formula, space group, system, functional, result, measured
orthorhombic iridium sesquisulfide, No. 60, geometry optimized with r2SCAN, diffusion Monte Carlo, energy required to separate the solid into free neutral atoms 4.89 eV per atom, cohesive energy 5.06 eV per atom
rock-salt SrTe, Fm-3m, -, PBEsol, polycrystalline shear modulus G 21.9 GPa; aggregate Young's modulus 54.6 GPa; Poisson's ratio (polycrystalline average) 0.246; c11 86.6 GPa; c12 10.5 GPa; c13 10.5 GPa, -